amorphous-phase InGaZnO4, O atom (neighbours Ga at 1.80 Å (which has 4 O), Ga at 1.92 Å (5 O), In at 2.05 Å (6 O); 3.41 Å from the defect) at an O vacancy (charge +2; the missing O was bonded to 2 Ga and 1 Zn; nearest metals Ga at 2.3 Å, Zn at 2.6 Å, Ga at 3.0 Å, Ga at 3.4 Å and Zn at 3.4 Å), 1 eV smearing, energy calibration from the experimental ZnO peak position | r2SCAN with half a core hole (remark: such values missed their lab check; a learned potential made the glass) | leading-edge position of the O K-edge XAS at σ_abs = 0.25 Mb: 532.49 eV | center of mass of the O K-edge XAS spectrum between 528 and 548 eV: 539.49 eV | O K-edge XANES peak energy (peak 1 of 2): 534.7 eV | E_peak (O K-edge XAS, 2nd of 2 peaks): 539.2 eV